DFT results

Formula	System	Method	Remark	Result
bare molybdenum(110)	inhibitor layer of imidazole (bound by imidazole → C3H3N2* + ½ H2), 1.54 nm² cell	RPBE//r2SCAN+rVV10	r2SCAN+rVV10 missed its lab check on layers' densities and losses	coverage-dependent reaction energy per added molecule (0 to 0.7 molecules per nm²) -1.24 eV; coverage-dependent reaction energy per added molecule (0.7 to 1.3 molecules per nm²) -1.14 eV; coverage-dependent reaction energy per added molecule (1.3 to 2 molecules per nm²) -1.00 eV; coverage-dependent reaction energy per added molecule (2 to 2.6 molecules per nm²) -0.97 eV; coverage-dependent reaction energy per added molecule (2.6 to 3.3 molecules per nm²) -0.54 eV; coverage-dependent reaction energy per added molecule (3.3 to 3.9 molecules per nm²) -0.53 eV
(101) face of α-cristobalite (SiO₂) bearing 4.9 NH₂ groups per square nanometer	inhibitor layer of butanethiol (bound by BuSH + NH2* → C4H9S* + NH3), 1.63 nm² cell	ωB97M-V//r2SCAN+rVV10	r2SCAN+rVV10 missed its lab check on layers' densities and losses; the slab has a lower form; this layer may not form	coverage-dependent reaction energy per added molecule (3.7 to 4.3 molecules per nm²) -0.26 eV; coverage-dependent reaction energy per added molecule (4.3 to 4.9 molecules per nm²) -0.35 eV
(110) face of bare tungsten	ordered monolayer of the alcohol C4H10O (R-OH → RO* + ½ H2, R = butyl)	BEEF-vdW on rev-vdW-DF2 geometries	not checked against measurements; a small difference, which magnifies errors	differential reaction energy per molecule from 3.54 to 4.04 molecules/nm² (negative = favorable) -1.7 eV; differential reaction energy per molecule from 4.04 to 4.72 molecules/nm² (negative = favorable) -0.5 eV
(111) face of bare copper	ordered monolayer of the sulfonic acid C10H5F17O3S (R-SO3H → RSO3* + ½ H2, R = 1H,1H,2H,2H-perfluorodecyl)	optB88-vdW on rev-vdW-DF2 geometries	not checked against measurements; a small difference, which magnifies errors	differential reaction energy per molecule from 2.60 to 3.04 molecules/nm² (negative = favorable) -3.0 eV; differential reaction energy per molecule from 3.04 to 3.64 molecules/nm² (negative = favorable) -3.2 eV
unmodified TiN (100) surface	ordered monolayer of the amine C8H19N (R-NH2 → RNH2*, R = octyl)	rev-vdW-DF2	not checked against measurements; a small difference, which magnifies errors	differential reaction energy per molecule from 3.20 to 3.74 molecules/nm² (negative = favorable) -0.9 eV; differential reaction energy per molecule from 3.74 to 4.48 molecules/nm² (negative = favorable) -1.3 eV
amorphous HfO₂ surface bearing 6.7 OH groups per nm²	inhibitor layer of bis(dimethylamino)dimethylsilane (bound by SiMe2(NMe2)2 + H* → SiC4H12N* + C2H7N), 1.19 nm² cell	rev-vdW-DF2//r2SCAN+rVV10	r2SCAN+rVV10 missed its lab check on layers' densities and losses; one patch of a glass that a learned potential made; sensitive to the site	coverage-dependent reaction energy per added molecule (0 to 0.8 molecules per nm²) -1.26 eV
amorphous Al₂O₃ surface bearing 7.2 OH groups per nm²	inhibitor layer of pentanenitrile (bound by BuCN + H* → C5H10N*), 1.11 nm² cell	ωB97M-V//r2SCAN+rVV10	r2SCAN+rVV10 missed its lab check on layers' densities and losses; one patch of a glass that a learned potential made; sensitive to the site; the slab has a lower form; this layer may not form	coverage-dependent reaction energy per added molecule (0 to 0.9 molecules per nm²) -1.00 eV; coverage-dependent reaction energy per added molecule (0.9 to 1.8 molecules per nm²) -1.28 eV; coverage-dependent reaction energy per added molecule (1.8 to 2.7 molecules per nm²) -0.85 eV; coverage-dependent reaction energy per added molecule (2.7 to 3.6 molecules per nm²) -1.31 eV; coverage-dependent reaction energy per added molecule (3.6 to 4.5 molecules per nm²) -0.85 eV; coverage-dependent reaction energy per added molecule (4.5 to 5.4 molecules per nm²) -0.23 eV
bare Ru(0001)	inhibitor layer of butanal (bound by butanal → C4H7O* + ½ H2), 1.57 nm² cell	rev-vdW-DF2//r2SCAN+rVV10	r2SCAN+rVV10 missed its lab check on layers' densities and losses	coverage-dependent reaction energy per added molecule (3.8 to 4.4 molecules per nm²) 0.11 eV